DFT-LDA gives Ti2CS (P63/mmc) a theoretical energy gap of 0.00 eV. Measurements on Ti2CS (P63/mmc) find a band gap of 0 eV (MAX phase, a metal, no gap).

WC predicts that Ru2TaV (P4/mmm) (under biaxial strain of -0.75% in the (001) plane) has a theoretical energy gap of 0.00 eV.

r²SCAN predicts that BaHf2O6Sr (P4/mmm) has a theoretical energy gap of 4.25 eV.

HSE06@PBE gives MgSe2Zn (Pmc2_1) a theoretical energy gap of 2.72 eV.